Simulation summary

gas-phase ion-pair formation e⁻ + SiF4(thf) → SiF4⁻ + THF⁺ + e⁻, thf: tetrahydrofuran | B2GP-PLYP-D3(BJ)//ωB97X-D3(BJ) (remark: not checked against measurements) | thermochemical reaction threshold ΔE(0 K) 9.97 eV
Si–O bond scission in Si(CH₃)₂F–OSiH₃ (low-k SiCOH cluster model) by HF together with H₃O⁺ in water, 1 M pre-complexed etchant, +3 explicit H2O, direct reaction, no adduct formed | ωB97M-V/C-PCM//B3LYP-D4 (remark: this method missed its lab check) | Gibbs free energy of association of the separated reactants into the reactant complex at 25 °C 35.3 kJ mol⁻¹ | ΔG(TS) vs. isolated reactants at 25 °C (Si–F formation, Si–O scission, 3 H transfers) 100.4 kJ mol⁻¹ | product-complex free energy at 25 °C, referenced to the free reactants 21.6 kJ mol⁻¹
atomic N adsorbed on Si-terminated IrSi(011) (axes b < a < c) | rev-vdW-DF2 | total net Bader charge summed over the adsorbate atoms -1.28 e | ΔΦ upon adsorption (1 adsorbate per 1.57 nm²) 0.05 eV | upper end of the adsorbate's harmonic vibrational spectrum 598 cm^-1
polar o-phase (Pca21) HfO₂ (011) film with 8 layers of metal ions and vacuum on both sides, polar axis [001], NH occupying surface O sites at a coverage of 1 per 37 Å² on each face | r²SCAN+rVV10 (remark: not checked against measurements; it may have no barrier to the lower form; only metastable) | mean cation Bader charge Q_B in cation layer 1 from the positively polarised surface 2.54 e | mean cation Bader charge Q_B in cation layer 2 from the positively polarised surface 2.64 e | mean cation Bader charge Q_B in cation layer 3 from the positively polarised surface 2.65 e | mean cation Bader charge Q_B in cation layer 4 from the positively polarised surface 2.65 e | mean cation Bader charge Q_B in cation layer 5 from the positively polarised surface 2.65 e | mean cation Bader charge Q_B in cation layer 6 from the positively polarised surface 2.64 e
bare CoSi₂(111) with the surface stacking sequence Si/Co/Si, reaction MoO2Cl2 → MoO2Cl* + Cl*, supercell area 1.10 nm², p_gas = 10 Pa | transition-state theory on rev-vdW-DF2//r²SCAN+rVV10 (remark: this method missed its lab check on sticking probabilities; a higher saddle may lie on the way; other bonds change too; the adsorbed molecule has a nearly broken bond; the product can fall back, so it assumes a further step that takes 1 s) | log10 of the site-normalised net rate (s⁻¹) at 150 °C, parallel reactions not considered -2.0 | log10 of the site-normalised net rate (s⁻¹) at 250 °C, parallel reactions not considered -1.7 | log10 of the site-normalised net rate (s⁻¹) at 350 °C, parallel reactions not considered -1.4 | log10 of the site-normalised net rate (s⁻¹) at 450 °C, parallel reactions not considered -1.3
loss of one H atom from adsorbed CH₃OH to the surface, forming CH₂OH* and H*, on Si-terminated NiSi₂(111) | rev-vdW-DF2 | d_TS(C-H), breaking bond 1.54 Å | imaginary frequency of the transition state (magnitude, rigid slab) 1197 cm^-1 | net Bader charge of the adsorbate at the transition state -0.30 e | ZPE correction to the forward barrier -0.17 eV
reduced-density amorphous InGaZnO₄ (ρ = 5.24 g cm⁻³), Ga atom (bonded to 4 O at 1.82 to 1.95 Å), quenched structure 3, no defects | r2SCAN meta-GGA (remark: such values missed their lab check; a learned potential made the glass; the sign means little, as η is near 1) | ⁷¹Ga quadrupole coupling C_Q (eQV_zz/h) -18.3 MHz | EFG asymmetry parameter η 0.99
the reaction Ni(CH3N(CH2)CH2CH(CH3)O)* → Ni* + CH3N(CH2)CH2CH(CH3)O* on Ni-terminated δ-Ni2Si(100) (axes b < a < c) | RPBE//rev-vdW-DF2 (remark: this method puts whole depositions too far uphill) | reaction energy for separately adsorbed reactants and products -0.20 eV
gaseous SnMe3(Me-amd), name: (N,N'-dimethylacetamidinato)trimethyltin | ωB97M-V//ωB97X-D3(BJ) (remark: the ion is at best metastable) | Sn 5p component of the MO hosting the attached electron after anion rearrangement 35 % | Sn 5s component of the MO hosting the attached electron after anion rearrangement 20 % | C 2p component of the MO hosting the attached electron after anion rearrangement 15 % | N 2p component of the MO hosting the attached electron after anion rearrangement 14 % | H 1s component of the MO hosting the attached electron after anion rearrangement 5 % | C 2s component of the MO hosting the attached electron after anion rearrangement 4 %
t-phase HfO₂ (P42/nmc) with 6.25% Y (cation-site basis) and 1.56% compensating O vacancies (O-site basis), film constrained in plane to the (111) net of the polar phase, biaxially strained by 0%, own lowest-energy orientation, alloy modeled by one Hf₃₀Y₂O₆₃ SQS | r²SCAN+rVV10 (remark: the tetragonal cell is distorted, and is tetragonal only on average) | mass density 10.212 g/cm³ | effective polar-mode frequency 193 cm^-1
gaseous RuH(CO)⁺, triplet, cation of: carbonylhydridoruthenium | ωB97M-V//ωB97X-D3(BJ) (remark: the singlet is spin-contaminated, so the true gap is probably about twice this) | electronic energy of the singlet state with respect to the triplet state 0.28 eV
dissociation step *Co(CH₂CHCH₂)(CO)₂ → *Co(CO)₂ + *CH₂CHCH₂ on the (100) facet of CoSi terminated by both Co and Si | RPBE//rev-vdW-DF2 (remark: this method puts whole depositions too far uphill) | reaction energy for separately adsorbed reactants and products -0.54 eV
hydrogenated amorphous carbon (a-C:H) with 36% H (modelled as C96H54), one He atom, at one cell's lowest site, centred 2.48 Å from the nearest atom of the undisturbed glass, closest contact He to H 2.50 Å | r²SCAN+rVV10 (remark: not checked against measurements; the glass is a bond-switching model) | ΔE_sol (free gas → dissolved state, negative if exothermic) -0.02 eV | ZPE term in the dissolution energy 0.02 eV
free-standing slab model of the anatase (I41/amd) TiO₂ (101) surface containing 4 cation layers, 2×1 slab model with a 39 Å² cross section, 2 H₂O added to each of its two faces | r²SCAN+rVV10 (remark: not checked against measurements) | percent change in the distance between cation planes 1 and 2 with respect to the bulk (counting inward from each surface and averaging the two) 0.5 % | percent change in the distance between cation planes 2 and 3 with respect to the bulk (counting inward from each surface and averaging the two) -0.3 %
Co [P63/mmc], N migration by the interstitial mechanism, ferromagnetic, at the highest saddle for diffusion in three dimensions, N next to 4 Co | RPBE | energy ħω of the lower of the two N modes transverse to the diffusion path (frozen lattice) 81 meV | ħω of N (stiffer of two modes perpendicular to the path, fixed host) 89 meV
gaseous InMe3(NH3)⁺, doublet, cation of: amminetrimethylindium | ωB97X-D3(BJ) | shortest center-to-ligand In-C distance 2.106 Å | max. central atom-ligand distance d(In-C) 2.612 Å | In–N interatomic distance 2.356 Å | smallest carbon–indium–carbon angle 96 deg | largest C–In–C bond angle 155 deg | minimum bond angle θ(C–In–N) 94 deg
the gas-phase dissociative electron attachment e⁻ + CrBr2 → CrBr + Br⁻ | r²SCAN-D4//ωB97X-D3(BJ) (remark: not checked against measurements) | thermochemical reaction threshold ΔE(0 K) -0.08 eV
vaporization of solid Mo₂O₂Cl₈ to Mo₂O₂Cl₈(g), crystal of discrete molecules packed in P-1, 1 f.u. in the primitive cell | rev-vdW-DF2 (remark: this method missed its lab check on differences between like compounds; this functional's sublimation energies depend on the pseudopotentials) | sublimation energy excluding zero-point and thermal contributions 113.5 kJ mol⁻¹ | subl. enthalpy (298 K) 108.6 kJ mol⁻¹ | energy required to separate the crystal into isolated molecules frozen at their crystal geometry 113.9 kJ mol⁻¹ | energy change upon gas-phase geometry optimization of a molecule extracted from the crystal -0.4 kJ mol⁻¹
rearranged form of bare C54-TiSi2(001), after adsorbing 11.5 Cl per nm², periodic surface cell, 1.57 nm² in area | r²SCAN+rVV10 (remark: a rebuilt layer, which a real surface needn't reach; from a provisional projection) | baseline mean ICOHP per surviving Ti–Si back bond, prior to modification, surface Ti that goes on to bond 1 added Cl -1.76 eV | final-state average ICOHP of the unbroken back bonds to Si of surface Ti atoms having 1 added Cl neighbours -1.62 eV
otherwise H-covered Ge(110), reaction CH3* + H* → CH4(g) (recombinative desorption) at two bonded surface atoms (Ge-CH3 and Ge-H), 1.36 nm² cell | HSE06-D3(BJ)//r²SCAN+rVV10 with a ωB97M-V cluster correction (remark: r2SCAN+rVV10 missed its lab check on barriers; a higher saddle may lie on the way; the surface rearranged as it relaxed) | E_act 2.84 eV | reverse reaction barrier relative to the adsorbed product state 1.96 eV
a-Al₂O₃ with 7.2 OH/nm², etch step *Al + *OH + HCl(g) → *Al-Cl + H2O(g) (HCl turning OH into H2O), periodic surface cell, 1.11 nm² in area | HSE06-D3(BJ)//r²SCAN+rVV10 (remark: not checked against measurements; a higher saddle may lie on the way; one patch of a glass that a learned potential made; the saddle covers only a later part of the step; the saddle covers only part of the step; the surface is metastable, as it has a lower form) | activation energy of the reverse reaction, measured from the adsorbed products 0.27 eV
β-Si₃N₄ [P6₃/m], Hf-B pair (Hf_Si–B_Si), charge -1, C1 but nearly Cs symmetry, local vibrational mode: the 3rd highest of 3, in a phonon gap | r2SCAN meta-GGA (remark: its lab check passed, but had no case like this; may lie within the host's longitudinal optical band) | Δω_harm (¹¹B→¹⁰B at defect B) 6.5 cm^-1 | isotopic shift in harmonic frequency on replacing ¹⁴N with ¹⁵N at a site 1.78 Å from the defect's B -5.5 cm^-1
clean W(110) surface versus an a-TiO₂ surface with 4.1 OH groups per nm², initial uptake of tetrakis(dimethylamido)hafnium after the inhibitor acetic acid (100 Pa; a layer with a one-molecule gap in each cell wherever it stays), gas-phase precursor at a pressure of 10 Pa | transition-state theory on rev-vdW-DF2//r²SCAN+rVV10 (no better than guessing on published processes) (remark: this method missed its lab check on sticking probabilities; first steps on ideal surfaces, not a film's selectivity; one patch of a glass that a learned potential made; the limits are for a further step that takes 1 s or no time; this approach missed its lab check on selectivity; uptake on TiO2 may be too high; uptake on W(110) is rough) | lower limit of log10 of the uptake-rate ratio W(110)/TiO₂ at 350 °C -25.2 | upper limit of log10 of the uptake rate on W(110) over that on TiO₂ at 350 °C -23.1
Sn on In's site with added H near the interface of amorphous HfO2 on amorphous In2O3, 3.0 Å into the amorphous In2O3 from interface 1 | HSE06 hybrid DFT (remark: one site in one model; not checked against measurements) | H binding energy with E_F at the conduction band edge of a-In₂O₃ (free-atom reference, positive = bound) 3.62 eV
gas-phase dissociative ionization e⁻ + Ru(CO)3(CNMe) → Ru(CO)3⁺ + CNMe + 2 e⁻, CNMe: methyl isocyanide | PBE0-D3(BJ)//ωB97X-D3(BJ) (remark: not checked against measurements) | thermochemical reaction threshold ΔE(0 K) 9.56 eV
cobalt on the Al sublattice at the Σ3 (112)[1-10] symmetric tilt grain boundary in RuAl with the CsCl structure, areal solute density 1.15 atoms/nm² | DFT (PBEsol) (remark: not checked against measurements) | E_seg at the most stable site vs. the same site type in bulk RuAl (negative if bound) -0.55 eV
gas-phase dissociative ionization e⁻ + SnH(OMe)3 → Sn(OMe)3⁺ + H + 2 e⁻ | ωB97M-V//ωB97X-D3(BJ) (remark: not checked against measurements) | thermochemical reaction threshold ΔE(0 K) 10.62 eV
Mo-site-doped 2H-MoS₂ (P63/mmc) with an atomic ratio V/(Mo + V) of 4.17% (7.7×10²⁰ cm⁻³), neutral dopants periodically arranged in the layered bulk, cell fixed to the undoped r2SCAN+rVV10 one, spin-orbit interaction omitted | TASK on r²SCAN+rVV10 geometries (remark: the same calculation in HSE06 missed its lab check) | hole optical mass from rigid-band filling of the pure host to the same carrier concentration 0.821 m₀ | unscreened free-carrier plasma energy from rigid emptying of the undoped host's valence bands to the same hole concentration 1.14 eV
SiO₂ (amorphous, Si-CH₃ coverage 4.1 nm⁻²), C atom (in a molecule with no bond to the surface; bonded to 3 H and N; one of 6 alike) of intact adsorbed HfCp(NMe2)3, 0.69 nm⁻² coverage | HSE06 ΔSCF on r²SCAN+rVV10 geometries (remark: not checked against measurements; one small patch, and a learned potential made the glass) | C 1s CLS (reference: C bonded to 3 H and 1 N in CpHf(NMe2)3 gas) -1.02 eV
subsurface interstitial F under the Si-terminated TaSi2(10-12) surface, 1.0 F atoms/nm², most stable site 2.15 to 4.3 Å deep | rev-vdW-DF2 (remark: a host atom moved far off its site) | F local vibrational mode (LVM) frequency, lowest of three, host frozen 219 cm^-1 | intermediate frequency among the three frozen-host vibrational modes of the fluorine atom 273 cm^-1 | largest of the three fluorine vibration frequencies in the rigid-lattice approximation 378 cm^-1
Ti [P6₃/mmc], Mo impurity | PBEsol on r²SCAN geometries (remark: the same calculation in r2SCAN missed its lab check on differences between solutes; this route is in doubt) | equilibrium E_a for diffusion via vacancies, from the ground-state site 2.45 eV
bare Cu(111), C atom (bonded to H and 2 C) of intact adsorbed acetylacetone (enol), coverage 1.14 per nm² | RPBE ΔSCF on r²SCAN+rVV10 geometries (remark: not checked against measurements) | core-level C 1s binding-energy shift (relative to C bonded to H and 2 C in gaseous Hacac, after adding the adsorbate-free surface's work function) -1.14 eV